| Formula | Symmetry | System | lab value | Method | Remark | Result |
|---|---|---|---|---|---|---|
| niobium-doped WSe2 with a dopant concentration of 10^20.52 cm⁻³, annealed at 1050 °C after growth at 1075 °C, an anion share of 0.65 and a hydrogen partial pressure of 10^0 bar | - | - | - | VASP (PBEsol with hybrid band edges) | - | log10 of the holes per cm³ 20.52; acceptor level 0.139 eV; log10 of the solubility per cm³ 20.91; supersaturation -0.219 eV |
| solid solution of 45 mol% AlAs in GaAs, Be-doped at a level of 10^19 cm⁻³, after growth at 900 °C with anion share 0.65 | - | - | - | Our DFT code (r²SCAN) | in holes, at the solubility limit | log10 of the doping limit per cm³ 20.45 |
| orthorhombic SiPS | Pnna | - | - | HSE06+D3 | - | theoretical band gap 2.68 eV |
| orthorhombic Ba2CdAs2 | Cmc2_1 | neutral Cd vacancy | - | r2SCAN | - | change of the net moment by a vacancy 0.00 μB |
| Ta | Im-3m | (110) surface | work function 4.8 eV (bcc, single crystal, (110) face, thermionic emission) | r2SCAN | - | work function 4.85 eV |
| AlAs with a thickness of 1.04 µm and a doping concentration of 5 × 10¹⁵ cm⁻³ | - | - | - | PBE phonon scattering with HSE06-matched bands in an energy-diffusion equation | - | electrons' drift velocity at breakdown 0.658 10⁷ cm/s |
| trigonal Pb2TeI2 | P-3m1 | - | - | r²SCAN+rVV10 | - | formation energy -0.63 eV/atom |
| tetragonal SmIrSi3 | I4mm | - | - | r2SCAN | - | formation energy -0.86 eV/atom |
| KNaBa2V2O8 | P-3m1 | - | - | r2SCAN | - | density 4.17 g/cm³; energy above competing phases 37 meV/atom; cohesive energy 5.54 eV/atom |
| sodium-doped Cu2O with a dopant concentration of 10^19.9 cm⁻³, annealed at 600 °C after growth at 700 °C, an anion share of 0.6 and a hydrogen partial pressure of 10^−2 bar | - | - | - | Our DFT code (r²SCAN) | hydrogen from H2 or its compound with the anion, whichever gives it the lower chemical potential | acceptor level 0.145 eV; log10 of the compensating charge per cm³ 14.71 |
| LaPd2In | Fm-3m | (111) surface | - | PBE | - | work function 3.93 eV |
| rhombohedral BaSrTi2O6 | R3m | - | Ba0.5Sr0.5TiO3 (alloy, Pm-3m): optical gap 3.96 eV (film) | HSE06 | - | theoretical band gap 3.73 eV |
| tetragonal Ce2N2BrCl | P4mm | - | - | the free ion's multiplets | - | free f ion's effective moment at 300 K 0.00 μB |
| hexagonal KAuGe | P6_3/mmc | (0001) face | - | PBE | - | surface energy 0.34 J/m2 |
| GaP with 32% GaAs, doped with 10^19.3 cm⁻³ Be, grown at 1000 °C with anion share 0.5 and 10^−1 bar of hydrogen, annealed at 550 °C | - | - | - | HSE (33% exact exchange) with charged-cell correction | - | acceptor level 0.0332 eV |
| tetragonal BaAg2As2 | I4/mmm | (0 0 1) face | - | PBE | - | surface energy 0.48 J/m2 |